Computed values

a mean-field microkinetic model on rev-vdW-DF2 (worse than guessing on published processes) predicts that Mo-on-Mo(110) thermal ALD (Mo(C5H5)2H2 → CH3CH2I → H2) (doses: 10 Pa for 2 s then 100 Pa for 10 s then 100 Pa for 10 s, with 5 s purges) (remark: this model missed its lab check; the model has no sink for the precursor's carbon, so any that stays limits growth; no growth of Mo, with solid MoC favoured; that may be false, as this functional puts deposition too far uphill) has a net Mo loading per cycle at T = 100 °C of 0.00 atoms/nm², a net Mo loading per cycle at T = 200 °C of 0.00 atoms/nm² and a net Mo loading per cycle at T = 300 °C of 0.00 atoms/nm².